Calculations on NbCuZnAl [Pmmm, No. 47] with r2SCAN yield a partial DOS of Nb 4d states at E_F per eV and Nb atom of 1.14, a partial DOS of Cu 3d states at E_F per eV and Cu atom of 0.15, a partial DOS of Zn 3d states at E_F per eV and Zn atom of 0.017 and a partial DOS of Al 3p states at E_F per eV and Al atom of 0.12.
Calculations on Li4Al3Ge3O12I [P-43n] with r2SCAN yield a band-gap shift per unit pressure of 60.3 meV/GPa, a theoretical hydrostatic deformation potential of the gap (dE_g/dlnV) of -3.45 eV, a theoretical direct-gap volume deformation potential a_V of -3.55 eV and a bulk modulus under hydrostatic loading of 57.3 GPa.
With r²SCAN+rVV10, we obtain for C26H28N6 [P-1] an E_hull of 194 meV atom⁻¹, a cohesive energy of 4.92 eV atom⁻¹ and a theoretical density of 1.27 g/cm3.
With r²SCAN+rVV10 shifted to the HSE06 gap, we obtain for C20H40Ag2N2O6S8 [P-1] a refractive index at 42° from [001] at a wavelength of 589 nm of 1.77, a n (λ = 589 nm, E at 39° to b) of 1.80 and a refractive index for 589 nm light polarised at an angle of 30° to the a-axis of 1.86.
Calculations on La₆As₂P₃Se [C2/m, No. 12] with r²SCAN+rVV10 yield an interband part of Im ε(ω) at a photon energy of 3 eV of 7.2 and an interband part of Im ε(ω) at a photon energy of 5 eV of 7.8.
Calculations on Zr₅Ru₄Pd [P4/mmm, No. 123] with r2SCAN yield a nearest-neighbour Zr–Ru distance of 2.82 Å and a nearest-neighbour Zr–Pd distance of 2.92 Å.
With r2SCAN, we obtain for BaCaAu [P2₁/c, No. 14] a density of states at the Fermi energy including spin-orbit interaction of 0.76 per eV per atom.
With r²SCAN shifted to the HSE06 gap, we obtain for Sm3NS3 [Pnma] (remark: 4f levels left out) a theoretical E_onset − E_g of 0.56 eV, a photon energy at which the direct absorption coefficient reaches 10 μm⁻¹ of 3.33 eV, a linear absorption coefficient (direct transitions, 589 nm) of 0.00 per μm and a theoretical maximum power conversion efficiency of a 0.5 μm thick solar cell from direct absorption of 8.7 %.